[LDA] PtSe₂Te₂Zr, sheet: mean NN distance = 2.584 Å, vertical height h between the lowest and highest atoms = 3.607 Å, cell parameter a = 3.784 Å, b = 6.190 Å, mean bond length between the Pt site and its 6 nearest neighbours = 2.626 Å
[PBEsol] NiAs-type nickel monotelluride, uniaxially strained by -3% along [0001], zero transverse strain: mean NN distance = 2.564 Å, min. Te–1NN distance = 2.615 Å, first-shell Te bond distance (max.) = 2.615 Å
[LDA] GeNiPdSi in #26, uniaxially strained by +2.4% along [100], zero transverse strain: mean NN distance = 2.347 Å, min. Si–1NN distance = 2.333 Å, first-shell Si bond distance (max.) = 2.449 Å
[r2SCAN] GaAl3N4 in Pm, +3.6% shear strain between [100] and [010]: mean NN distance = 1.890 Å, min. Al–1NN distance = 1.876 Å, first-shell Al bond distance (max.) = 1.909 Å